{"compound": "dissociative attachment of a free electron to SiHFClBr (gas phase, products SiHFBr⁻ and Cl)", "method": "r2SCAN-D4//ωB97X-D3(BJ)", "remark": "not checked against measurements", "thermochemical threshold Eth(0 K) [eV]": 2.71}
{"compound": "gas-phase DEA channel C2F5CN + e⁻ → CF2CN⁻ + CF3", "system": "parent molecule: pentafluoropropionitrile", "method": "ωB97M-V//ωB97X-D3(BJ)", "remark": "not checked against measurements", "thermochemical threshold Eth(0 K) [eV]": 1.75}
{"compound": "the gas-phase dissociative electron attachment e⁻ + SiH2(nBu) → SiH2 + nBu⁻", "method": "r2SCAN-D4//ωB97X-D3(BJ)", "remark": "not checked against measurements", "thermochemical threshold Eth(0 K) [eV]": 2.93}
{"compound": "gas-phase dissociative ionization e⁻ + SiHEt2 → SiEt2⁺ + H + 2 e⁻", "method": "B2GP-PLYP-D3(BJ)//ωB97X-D3(BJ)", "remark": "not checked against measurements", "thermochemical threshold Eth(0 K) [eV]": 10.26}
{"compound": "gas-phase dissociative ionization e⁻ + GeMeI2 → GeMeI⁺ + I + 2 e⁻", "method": "r2SCAN-D4//ωB97X-D3(BJ)", "remark": "not checked against measurements", "thermochemical threshold Eth(0 K) [eV]": 9.96}
{"compound": "dissociative attachment of a free electron to HfOBr (gas phase, products HfBr⁻ and O)", "method": "PBE0-D3(BJ)//ωB97X-D3(BJ)", "remark": "not checked against measurements", "thermochemical threshold Eth(0 K) [eV]": 6.88}
{"compound": "the gas-phase dissociative ionization e⁻ + ZnEt(NH2) → Zn(NH2)⁺ + C2H5 + 2 e⁻", "method": "PBE0-D3(BJ)//ωB97X-D3(BJ)", "remark": "not checked against measurements", "thermochemical threshold Eth(0 K) [eV]": 10.86}
{"compound": "the gas-phase dissociative ionization e⁻ + CH2=CHCN → C2H3 + CN⁺ + 2 e⁻", "system": "parent molecule: acrylonitrile", "method": "PBE0-D3(BJ)//ωB97X-D3(BJ)", "thermochemical threshold Eth(0 K) [eV]": 19.70}
{"compound": "the gas-phase dissociative electron attachment e⁻ + SiH2(OtBu) → SiH(OtBu)⁻ + H", "method": "ωB97M-V//ωB97X-D3(BJ)", "remark": "not checked against measurements", "thermochemical threshold Eth(0 K) [eV]": 1.94}
{"compound": "the gas-phase dissociative ionization e⁻ + Zr(NEtMe)3 → Zr(NEtMe)2 + NEtMe⁺ (rearranged) + 2 e⁻", "method": "r2SCAN-D4//ωB97X-D3(BJ)", "remark": "not checked against measurements; a ground state's spin is unsure", "thermochemical threshold Eth(0 K) [eV]": 9.01}
{"compound": "gas-phase electron-impact dissociative ionization C2F5Br + e⁻ → Br⁺ + C2F5 + 2e⁻", "system": "parent molecule: bromopentafluoroethane", "method": "B2GP-PLYP-D3(BJ)//ωB97X-D3(BJ)", "remark": "this method's mean absolute error is over its lab check's limit", "thermochemical threshold Eth(0 K) [eV]": 14.47}
{"compound": "gas-phase ion-pair formation e⁻ + Ir(Me-amd)(CO)2 → Ir(Me-amd)(CO)⁻ (rearranged) + CO⁺ + e⁻", "system": "Me-amd: N,N'-dimethylacetamidinato", "method": "B2GP-PLYP-D3(BJ)//ωB97X-D3(BJ)", "remark": "not checked against measurements", "thermochemical threshold Eth(0 K) [eV]": 15.69}
{"compound": "ion-pair process e⁻ + CuCl(PH3) → [CuCl]⁻ + [PH3]⁺ + e⁻ (gas phase)", "method": "PBE0-D3(BJ)//ωB97X-D3(BJ)", "remark": "not checked against measurements", "thermochemical threshold Eth(0 K) [eV]": 10.10}
{"compound": "the gas-phase dissociative electron attachment e⁻ + SiEtCl3 → SiEtCl2⁻ + Cl", "method": "CCSD(T)//ωB97X-D3(BJ)", "remark": "not checked against measurements", "thermochemical threshold Eth(0 K) [eV]": 2.58}
{"compound": "dissociative attachment process e + ZrCl3(NH2) → Cl⁻ + ZrCl2(NH2) in the gas phase", "method": "PBE0-D3(BJ)//ωB97X-D3(BJ)", "remark": "not checked against measurements", "thermochemical threshold Eth(0 K) [eV]": 1.40}
{"compound": "polar dissociation of an isolated HfFCl molecule to HfF⁺ and Cl⁻ by electron impact", "method": "ωB97M-V//ωB97X-D3(BJ)", "remark": "not checked against measurements; spin-contaminated", "thermochemical threshold Eth(0 K) [eV]": 8.58}
{"compound": "gas-phase electron-impact dissociative ionization MoO2Br2 + e⁻ → Br⁺ + MoO2Br + 2e⁻", "method": "B2GP-PLYP-D3(BJ)//ωB97X-D3(BJ)", "remark": "not checked against measurements", "thermochemical threshold Eth(0 K) [eV]": 15.49}
{"compound": "the gas-phase dissociative ionization e⁻ + Si(NH3) → Si⁺ + NH3 + 2 e⁻", "method": "r2SCAN-D4//ωB97X-D3(BJ)", "remark": "not checked against measurements", "thermochemical threshold Eth(0 K) [eV]": 9.39}
{"compound": "the gas-phase ion-pair formation e⁻ + Nb(O)Me3 → Nb(O)Me2⁺ + CH3⁻ + e⁻", "method": "CCSD(T)//ωB97X-D3(BJ)", "remark": "not checked against measurements; some of this molecule's thresholds have a large triples correction", "thermochemical threshold Eth(0 K) [eV]": 10.40}
{"compound": "the gas-phase ion-pair formation e⁻ + BCl3(NH3) → BCl3⁻ + NH3⁺ + e⁻", "method": "B2GP-PLYP-D3(BJ)//ωB97X-D3(BJ)", "remark": "not checked against measurements", "thermochemical threshold Eth(0 K) [eV]": 10.55}
{"compound": "gas-phase dissociative electron attachment e⁻ + CH2C≡CH → C2H + CH2⁻", "system": "parent molecule: propargyl radical", "method": "B2GP-PLYP-D3(BJ)//ωB97X-D3(BJ)", "remark": "not checked against measurements", "thermochemical threshold Eth(0 K) [eV]": 5.78}
{"compound": "gas-phase dissociative ionization e⁻ + NsBu2 → CH3CH2CHNCH(CH3)CH2CH3⁺ + CH3 + 2 e⁻", "system": "parent molecule: di-sec-butylaminyl radical", "method": "PBE0-D3(BJ)//ωB97X-D3(BJ)", "remark": "not checked against measurements", "thermochemical threshold Eth(0 K) [eV]": 9.05}
{"compound": "gas-phase dissociative electron attachment e⁻ + 4-CF3C6H4NH2 → C7H5F3N (SMILES [NH]c1ccc(C(F)(F)F)cc1) + H⁻", "system": "parent molecule: 4-(trifluoromethyl)aniline", "method": "ωB97M-V//ωB97X-D3(BJ)", "remark": "not checked against measurements", "thermochemical threshold Eth(0 K) [eV]": 3.23}
{"compound": "gas-phase dissociative electron attachment e⁻ + IrCp(NH3) → Ir(NH3)⁻ (as loosely held pieces) + Cp", "method": "r2SCAN-D4//ωB97X-D3(BJ)", "remark": "not checked against measurements", "thermochemical threshold Eth(0 K) [eV]": 2.72}
{"compound": "the gas-phase dissociative ionization e⁻ + W(CO)5(CNMe) → W(CO)4(CNMe)⁺ + CO + 2 e⁻", "system": "CNMe: methyl isocyanide", "method": "ωB97M-V//ωB97X-D3(BJ)", "remark": "not checked against measurements; far from the other functionals", "thermochemical threshold Eth(0 K) [eV]": 8.92}
{"compound": "gas-phase dissociative electron attachment e⁻ + TaCl3(OiPr) → TaCl2(OiPr)⁻ + Cl", "method": "ωB97M-V//ωB97X-D3(BJ)", "remark": "not checked against measurements", "thermochemical threshold Eth(0 K) [eV]": 3.51}
{"compound": "gas-phase ion-pair formation e⁻ + BH2(NMe2) → BH(NMe2)⁺ + H⁻ + e⁻", "method": "B2GP-PLYP-D3(BJ)//ωB97X-D3(BJ)", "remark": "not checked against measurements", "thermochemical threshold Eth(0 K) [eV]": 10.26}
{"compound": "dissociative attachment process e + PtCl2(CO)2 → Cl⁻ + PtCl(CO)2 in the gas phase", "method": "B2GP-PLYP-D3(BJ)//ωB97X-D3(BJ)", "remark": "not checked against measurements", "thermochemical threshold Eth(0 K) [eV]": -0.16}
{"compound": "the gas-phase dissociative ionization e⁻ + IrS2 → IrS + S⁺ + 2 e⁻", "method": "PBE0-D3(BJ)//ωB97X-D3(BJ)", "remark": "not checked against measurements", "thermochemical threshold Eth(0 K) [eV]": 14.49}
{"compound": "the gas-phase dissociative electron attachment e⁻ + TaH2Cl → TaHCl⁻ + H", "method": "r2SCAN-D4//ωB97X-D3(BJ)", "remark": "not checked against measurements; a ground state's spin is unsure", "thermochemical threshold Eth(0 K) [eV]": 2.11}
{"compound": "gas-phase ion-pair formation e⁻ + SnMe3(OPh) → SnMe2(OPh)⁺ (rearranged) + CH3⁻ + e⁻", "method": "PBE0-D3(BJ)//ωB97X-D3(BJ)", "remark": "not checked against measurements", "thermochemical threshold Eth(0 K) [eV]": 9.38}
{"compound": "the gas-phase dissociative ionization e⁻ + BH3(AsH3) → BH2(AsH3) + H⁺ + 2 e⁻", "method": "ωB97M-V//ωB97X-D3(BJ)", "remark": "not checked against measurements", "thermochemical threshold Eth(0 K) [eV]": 17.55}